Compound & Symmetry & Theory & Remark & net magnetic moment μ [μB/atom] \\
\hline
Zr2AuSb3 & P-4m2 & r2SCAN & - & 0.0 \\
Sc3GeSe2 & C2/m & r2SCAN+rVV10 & - & 0.0 \\
NiZr$_{3}$C & Cmcm, No. 63 & r2SCAN & - & 0.0 \\
RhAu8 & I4/mmm & r2SCAN+rVV10 & - & 0.0 \\
RuLaCaNaO$_{6}$ & Pc, No. 7 & r2SCAN & - & 0.2 \\
Pd$_{3}$IrLa$_{2}$Ge$_{4}$ & P4mm, No. 99 & r2SCAN & - & 0.0 \\
CdSbBr & Cmcm & rev-vdW-DF2 & - & 0.0 \\
W31Rh & Fm-3m & r2SCAN & - & 0.0 \\
Mg2Ag6Ga & P-62m & r2SCAN+rVV10 & - & 0.0 \\
SbTe$_{2}$Se$_{6}$ & C2/m, No. 12 & r2SCAN+D4 & - & 0.0 \\
V36CrRh17C18 & P-6m2 & PBEsol & - & 0.0 \\
Ga2Se3 & R-3m & r2SCAN+rVV10 & - & 0.0 \\
tungsten diselenide (WSe$_{2}$) & P6$_{3}$/mmc, No. 194 & HSE06+D3 & - & 0.0 \\
VTa$_{7}$Ga$_{8}$F$_{48}$ & P1, No. 1 & r2SCAN & - & 0.0 \\
Be$_{2}$FeTi & Fm$\bar{3}$m, No. 225 & r2SCAN & - & 0.0 \\
Y$_{2}$SiP & Cmcm, No. 63 & r2SCAN & - & 0.0 \\
sodium scandium molybdenum oxide Na9ScMo6O24 & R-3 & r2SCAN & - & 0.0 \\
MgK$_{2}$Br$_{4}$ & I4/mmm, No. 139 & r2SCAN+rVV10 & - & 0.0 \\
CdCoZr & Cmcm, No. 63 & r2SCAN & - & 0.0 \\
In$_{2}$Au$_{2}$SrNa & Pmn2$_{1}$, No. 31 & r2SCAN & - & 0.0 \\
Ga$_{2}$NiCa & Cmcm, No. 63 & r2SCAN & - & 0.0 \\
Sn$_{2}$Cd$_{2}$Sb$_{3}$P & C2, No. 5 & r2SCAN+rVV10 & - & 0.0 \\
Al$_{8}$Cu$_{4}$Nd & I4/mmm, No. 139 & r2SCAN & 4f moments left out & 0.0 \\
YTlTe$_{4}$ & P4/nbm, No. 125 & r2SCAN & - & 0.0 \\